Calculated properties

HSE06@PBE gives ordered Cd0.5Zn0.5Te (R3m) (sheared by +2.25% between the [1-100] and [11-20] axes) a theoretical band gap of 1.47 eV.
DFT (PBEsol) gives AlBN2 (Cm) a theoretical band gap of 2.19 eV.
WC gives Zr5AgSb3 (P63/mcm) a theoretical band gap of 0.00 eV.
BLYP gives LiAuTe (P63/mmc) (remark: doubtful: it relaxed to a cell whose proportions differ from the given one's by over 8%) a theoretical band gap of 0.00 eV.